When the reaction OH* → H* + O* on Rh(100) is calculated with harmonic transition-state theory on rev-vdW-DF2 (remark: this method missed its lab check on barriers), the log10 of the forward rate constant in s⁻¹ (200 °C) is 5.6, the log10 of the forward rate constant in s⁻¹ (300 °C) is 6.9, the log10 of the forward rate constant in s⁻¹ (400 °C) is 7.8 and the log10 of the backward rate constant in s⁻¹ (300 °C, per site at unit coverages) is 5.7.